Calculated properties

excess Hf atom in non-crystalline HfO₂, electron chemical potential at midgap by HSE06 on r2SCAN geometries (remark: not checked against measurements; a learned potential made the glass) → ground-state charge state 4 e
adsorbed CH₃CH₂OH on Ru(0001) bearing 1.3 preadsorbed 2,4-dimethylpentadienyl (dmpd) groups per nm², 1.59 nm² cell, dmpd: 2,4-dimethylpentadienyl by RPBE//rev-vdW-DF2 (remark: the same calculation in rev-vdW-DF2 missed its lab check on clean surfaces; the clean surface's cell may differ in width) → change in adsorbate binding energy from the clean surface (positive = weakened, negative = strengthened) 0.18 eV
hydroxylated hexagonal La₂O₃(0001) with 10.0 × 10¹⁴ OH per cm², band of the bend of OH bonded to two La and Mo (the lower in wavenumber of 2 such; one mode per cell) at the reacting site after the step O-H* + MoO2Cl2 → O-MoO2Cl* + HCl, simulation cell of 1.2 nm² by r2SCAN+rVV10 (remark: such values missed their lab check in r2SCAN+rVV10; one of several forms of this termination; the product may have lower forms) → harmonic wavenumber 781 cm^-1, harmonic frequency ω of the deuterated analog (D for H) 572 cm^-1
otherwise H-covered Si(111), band of the rock of BH2 bonded to Si (one mode per cell) at the reacting site after the step BH3(g) → BH2* + H* (at two neighbouring top atoms (bare Si and bare Si)), 1.2 nm² cell by r2SCAN+rVV10 (remark: the product may have lower forms) → harmonic wavenumber 619 cm^-1, harmonic frequency ω of the deuterated analog (D for H) 500 cm^-1
amorphous GeS2, one CO molecule, at one cell's bottleneck, centred 2.52 Å from the nearest atom of the undisturbed glass, closest contact C to S 2.91 Å, at the transition state by r2SCAN+rVV10 (remark: a learned potential made the glass; one of the path's saddles is unconfirmed, so the barrier may be too low) → net Bader charge on the molecule -0.06 e, intramolecular bond distance 1.142 Å, maximum host-atom displacement 0.71 Å, strain energy E_strain of the host glass 0.28 eV
zircon-type HfSiO₄, vanadium dopant on a Hf site, charge -2, spin 3/2, about C2v symmetry, nucleus: O with 1 Si at 1.59 Å and 1 Hf at 2.00 Å, 2.74 Å from the atom with the most spin, mean of 2 alike by hybrid DFT (HSE06) → ¹⁷O principal hyperfine coupling constant (smallest in magnitude) -4.80 MHz, ¹⁷O A-tensor eigenvalue of intermediate magnitude -4.80 MHz, ¹⁷O principal hyperfine coupling constant (largest in magnitude) -7.64 MHz, core spin-polarisation contribution to A_iso(¹⁷O) 0.35 MHz
RhAl (Pm-3m), Ag on Rh's site by RPBE on r2SCAN geometries (remark: not checked against measurements) → Ag impurity formation energy, referenced to bulk Ag and bulk Rh 2.74 eV
4H-SiC (P6₃mc), Mg dopant on a Si site complexed with a B dopant on a C site, 4H polytype, charge 0, spin 1/2, on the hexagonal site of Si and the quasi-cubic site of C, about C1 symmetry, nucleus: Mg with 3 C at 2.05 to 2.15 Å and 1 B at 2.29 Å, part of the defect, 2.15 Å from the atom with the most spin by r2SCAN on HSE06 geometries (remark: this charge is never the stable one; the isotropic part lacks core polarization) → ²⁵Mg Fermi contact term a_iso 7.88 MHz, anisotropic ²⁵Mg hyperfine coupling constant b (A∥ = a + 2b) -2.72 MHz
amorphous InGaZnO4 with 6.9 OH per nm², band of the wag of SiH2 bonded to two O (one mode per cell) at the reacting site after the step O-SiH2(NHtBu)* + H2O → O-SiH2(OH)* + tBuNH2 (earlier: SiH2(NHtBu)2 binds at O-H and loses NHtBu as tBuNH2), 1.2 nm² cell by r2SCAN+rVV10 (remark: such values missed their lab check in r2SCAN+rVV10; one small patch, and a learned potential made the glass; the product may have lower forms) → harmonic wavenumber 935 cm^-1, harmonic frequency ω of the deuterated analog (D for H) 718 cm^-1
surface reaction Al(CH₃)₂Cl_ad → Al(CH₃)₂_ad + Cl_ad on Al-terminated RuAl(100) in the presence of 16.7 coadsorbed O per nm², A = 1.07 nm² by RPBE//rev-vdW-DF2 (remark: the surface itself rearranges; the layer rearranges into a lower form than its reference; it may split as it lands; the layer has a lower arrangement that the search missed; counts from the reactant's rearranged layer) → activation energy from the adsorbed reactant 0.28 eV
Cu(acac)2* → Cu(CH₃C(O)CHC(CH₂)O)(acac)* + H* step on Al-terminated θ-CuAl₂(001) with 2.7 CH₃CH(CH₂)CH₃ per 100 Å² preadsorbed, 1.83 nm² cell, acac: acetylacetonate by optB88-vdW//rev-vdW-DF2 (remark: the same calculation in rev-vdW-DF2 missed its lab check on clean surfaces' barriers; the surface itself rearranges; the layer rearranges into a higher form than its reference, and a lower one may exist; the search may have missed a lower arrangement of the layer) → transition-state energy relative to the gas-phase reactant -3.94 eV
hafnium zirconium oxide HfZrO₄ (Pc), Ti dopant on a Hf site complexed with a La dopant on a Zr site, polar orthorhombic phase, Hf and Zr in alternate (001) planes, charge 0, spin 1/2, about C1 symmetry, nucleus: Hf with 7 O at 2.01 to 2.32 Å, 2.14 Å from the atom with the most spin by r2SCAN on HSE06 geometries (remark: a lower, rearranged state exists) → Voronoi spin population of the atom -0.002 electrons
OH-terminated m-ZrO₂(-111) (4.5 bridging OH nm⁻²), surface O atom (bonded to 3 Zr, and to Hf of the adsorbate; 1.1 Å below the adsorbate-free surface's top heavy atom; one of 2 alike) beside the adsorbed product of the step O-H* + O-Hf(NMe2)3* → (O)2Hf(NMe2)2* + HNMe2 (earlier: Hf(NMe2)4 binds at O-H and loses NMe2 as HNMe2), 0.75 nm⁻² coverage by r2SCAN on r2SCAN+rVV10 geometries (remark: the product may have lower forms) → ground-state q_Bader(O) -1.36 e, Bader charge of O with the core hole (hole charge included) -0.84 e, spread of initial-state O 1s binding-energy shifts over like sites (maximum minus minimum) 0.19 eV
Si2N2O (Cmc21), P on Si's site, net spin 1 μB at charge -2 and 0 μB at charge -3, in a metastable form at charge -2 by hybrid DFT (HSE06) (remark: it has rearranged away from the named sites; one charge is never the lowest (negative U); such barriers missed their lab check, and real ones can be far lower) → classical activation energy for electron capture at charge -2, from the CC diagram 0.00 eV, Marcus activation energy for electron capture by the defect in charge state -2 0.00 eV
rutile SnO₂, Re dopant on a Sn site, total spin moment of 0 μB in the +3 charge state and 1 μB in the +2 charge state by hybrid DFT (HSE06) (remark: such barriers missed their lab check, and real ones can be far lower) → classical activation energy for electron capture at charge +3, from the CC diagram 0.63 eV, Marcus activation energy for electron capture by the defect in charge state +3 0.63 eV, classical barrier to hole trapping by the defect in charge state +2, from configuration-coordinate curves 0.06 eV, activation barrier for capture of a hole at charge +2, Marcus model 0.06 eV
MgZnO2 (Pmc21), Pt on Mg's site, an ordered alloy by r2SCAN with HSE06 band edges (remark: a charge may not be stable) → most positive stable charge 3 e, lowest stable charge state -2 e